{"compound": "KNb2O5", "space_group": "I41/amd", "system": "wavelength: 633, thickness: 10", "method": "PBEsol", "CIELAB a*": 29, "b*": -11, "C* value in CIELAB colour space": 31, "α_sol (flat surface) [%]": 60, "light transmittance τv of a layer of thickness 10 nm under daylight illumination [%]": 95, "width of the photon-energy range with indefinite permittivity [eV]": 0.39}